Computed values

Q: What does HSE06 give for interstitial H near the interface of HfO2 on In-terminated InP(001) (1.5 Å into the InP from interface 2, the lower cation-terminated (001) face of InP against HfO2, bonded to 1 P at charge +1, bonded to 1 P at charge -1) (remark: one site in one model; one charge is only metastable; a charge may be bound only by the small cell; this method missed its lab check)?
A: The E(+1/0) − EV, with EV of InP is 1.84 eV, the energy from the +1/0 defect transition level up to the InP CBM is -0.52 eV, the thermodynamic transition level ε(+1/0) relative to the valence band maximum of amorphous HfO2 is 3.37 eV, the E_CBM(a-HfO2) − ε(+1/0) is 2.18 eV, the E(0/-1) − EV, with EV of InP is 1.57 eV and the energy from the 0/-1 defect transition level up to the InP CBM is -0.24 eV.